Computed values

optB88-vdW run on Au-Cu-In compound Au₂Cu₂In [C2/m, monoclinic] finished: calculated electronic band gap = 0.00 eV